With learned potential, on a structure that it relaxed and DFT didn't, we obtain for the (011) surface plane of B1 Ni3 (Pnma, no. 62) a H adsorption energy from a machine-learned potential (geometry optimized with that potential, not DFT) of -0.63 eV.
Calculations on the (001) surface plane of N4 O2 Zr9 (C2/m, no. 12) (sites: 2) with RPA, on RPBE's structures yield a RPA adsorption energy of CO of -1.36 eV.
With r2SCAN, we obtain for Ge1 Ni7 (Fm-3m, no. 225) a ρ of 9.28 g/cm³, a formation energy ΔEcp relative to the most competing phases of 21 meV per atom, a cohesive energy of 4.66 eV atom⁻¹ and a Fermi-level density of states of 0.85 per eV per atom.
With rev-vdW-DF2, we obtain for Pt11SiS24 (R-3) a calculated band-gap energy of 0.5 eV.
Calculations on Mg1 O4 Te1 (P2/c, no. 13) with HSE06 yield a calculated minimum direct energy gap of 3.76 eV.
Calculations on the (11-1) surface plane of Ag1 Ir1 S2 (P2_1/m, no. 11) with r2SCAN yield a surface energy σ of 0.8 J m-2.
Calculations on Cu1 Li1 Mg6 (I4/mmm, no. 139) with r2SCAN yield a ρ of 2.30 g/cm³, a formation energy ΔEcp relative to the most competing phases of 21 meV per atom and a Fermi-level density of states of 0.28 per eV per atom.
With r2SCAN, we obtain for Hg5 Ni2 Sc4 (I4/mmm, no. 139) an average volume per atom of 20 Å³ per atom.